Calculated properties

gas-phase protolysis Rh(EtCp)(cod) + N2H4 → Rh(NH2NH)(cod) + EtCpH, EtCpH: 1-ethylcyclopentadiene, cod: 1,5-cyclooctadiene by ωB97M-V//ωB97X-D3(BJ) -> transmission coefficient κ (Eckart tunneling, highest TS, 100 °C) 1, transmission coefficient κ (Eckart tunneling, highest TS, 200 °C) 1, transmission coefficient κ (Eckart tunneling, highest TS, 300 °C) 1, transmission coefficient κ (Eckart tunneling, highest TS, 400 °C) 1